When Cd/1H-WSe2 free-standing monolayer with a four-Se vacancy cluster made of two adjacent empty columns (one Cd atom) is calculated with HSE06+rVV10 on r²SCAN+rVV10 geometries (remark: the same calculation in r2SCAN+rVV10 missed its lab check), the binding energy (at its deepest site, against the free atom, positive if bound) is 1.18 eV, the energy relative to the free atom (at the transition state for passing through) is 0.40 eV, the energy relative to an adatom on the pristine sheet (at its deepest site) is -0.93 eV and the energy relative to an adatom on the pristine sheet (at the transition state for passing through) is 0.64 eV.
We ran r2SCAN on the C54 TiSi2(001)/3C-SiC(111) (Si-terminated) coincidence interface with Ru at a substitutional Ti site (substituting for Ti 1.5 Å from the interface plane, 1 solute per 0.59 nm², 3:7 surface-cell match, 10.7° rotation, SiC strained 1.6% and 1%, a < b < c setting) (remark: not checked against measurements; an idealized interface, with no sites tried inside the SiC) and found that its segregation energy from a substitutional site in bulk TiSi2 (negative if bound) is 0.00 eV.
When the reaction InMe3 → InMe2* + Me* (dissociative adsorption) on bare GaN(10-10) (cell area 0.99 nm²) is calculated with r²SCAN+rVV10 (remark: not checked against measurements), the adsorption energy before reaction (negative if bound) is -1.84 eV, the reaction energy (from the separated reactants to the product) is -2.66 eV and the reaction energy (from the separated reactants to the product, at the best site found) is -2.81 eV.
We ran r²SCAN on HSE06 geometries on a substitutional beryllium atom (Be_C) in diamond (carbon) (charge 0, spin 1, about Cs symmetry, nucleus: C with 4 C at 1.53 to 1.55 Å, 2.41 Å from the atom with the most spin, mean of 6 alike) and found that its net spin on the atom (in its Voronoi cell) is 0.038 electrons.